Calculated properties

Formula	Space group	Functional	Result
BaBi2K2Pb	Pmc21	r2SCAN+rVV10	principal component of the electric field gradient at the barium site 9.01 ×10²¹ V/m²; EFG asymmetry parameter η at the Ba site 0.07; magnitude of e²qQ/h at the Ba site 51.4 MHz; highest NQR transition frequency for Ba 25.7 MHz; principal component of the electric field gradient at the lead site -16.8 ×10²¹ V/m²; EFG asymmetry parameter η at the Pb site 0.70
PbHfCl6	P-31c	r2SCAN+rVV10	principal component of the electric field gradient at the lead site 7.81 ×10²¹ V/m²; EFG asymmetry parameter η at the Pb site 0.00; principal component of the electric field gradient at the hafnium site 0.24 ×10²¹ V/m²; EFG asymmetry parameter η at the Hf site 0.00; magnitude of e²qQ/h at the Hf site 19.9 MHz; highest NQR transition frequency for Hf 4.26 MHz
AgFr2I6Tl	Fm-3m	r2SCAN+rVV10	principal component of the electric field gradient at the francium site 0.00 ×10²¹ V/m²; principal component of the electric field gradient at the thallium site 0.00 ×10²¹ V/m²; principal component of the electric field gradient at the silver site 0.00 ×10²¹ V/m²; principal component of the electric field gradient at the iodine site 55.8 ×10²¹ V/m²; EFG asymmetry parameter η at the I site 0.00; magnitude of e²qQ/h at the I site 928 MHz
CdCl5HgTl	C2/c	r2SCAN+rVV10	principal component of the electric field gradient at the thallium site 10.1 ×10²¹ V/m²; EFG asymmetry parameter η at the Tl site 0.37; principal component of the electric field gradient at the cadmium site -6.16 ×10²¹ V/m²; EFG asymmetry parameter η at the Cd site 0.58